## MgReN2 (space group P6_3/mmc, No. 194), (11-20) face, 7.2 Å film
MACE-MPA-0 (machine-learned potential) results
surface energy: 1.23 J/m²

## PdSn4 (space group Ccce), (110) surface, 8.6 Å film
PET-OMat-S (machine-learned potential) results
surface energy: 0.45 J/m²